crystal, symmetry, case, theory, remark, static dielectric constant
KAuI2, C2/m, -, DFT (PBEsol), -, 6
CdZnSSe, P-4m2, on the lattice of MgZnSSe, DFT (PBEsol), doubtful, 10
Zn2MgSe3, Cmc2_1, -, DFT (PBEsol), -, 9
AlGa4InP6, P3m1, -, DFT (PBEsol), doubtful, 13